Simulation summary

vdW-DF2 gives MgBaAsBr in P4/nmm, no. 129 a formation energy per atom of -1.55 eV atom⁻¹.
r2SCAN+rVV10 gives MoSeTe in R3m, no. 160 ((0001)-plane biaxial strain: +1.5%) an E_strained − E_unstrained of 5.502 meV per atom and an average of the two in-plane principal stresses (tension taken as positive) of 2.603 GPa.
r2SCAN gives In2Ag2Se3Te in C2, no. 5 an average volume per atom of 29.5 A^3/atom.
PBEsol gives magnesium mercury sulfide (MgHgS2) in R3m, no. 160 (under 3 GPa) an average volume per atom of 22.9 A^3/atom.